DFT results

α-cristobalite SiO$_2$(101) slab bearing 4.9 single silanols (≡Si-OH) per square nanometer of surface, band of the bend of CH bonded to two C and Hf (mixed with the C-C stretch of CH bonded to two C and Hf; the 4th highest in wavenumber of 6 such; 4 modes per cell) at the reacting site after the step O-H* + HfCp2Cl2 → O-Hf(C5H5)2Cl* + HCl, in-plane cell area of 1.6 nm²
functional: PBEsol
remark: such values missed their lab check in r2SCAN+rVV10; the product may have lower forms
harmonic wavenumber (intensity-weighted mean): 1008 cm-1